Simulation summary

[ωB97M-V without VV10//ωB97X-D3(BJ)] gaseous Ru(dmae)2, name: bis(2-dimethylaminoethoxo)ruthenium (remark: a ground state's spin is unsure): dipole moment = 0.06 D
[ωB97M-V without VV10//ωB97X-D3(BJ)] gaseous InH2(NMe2), name: (dimethylamido)dihydridoindium: dipole moment = 0.07 D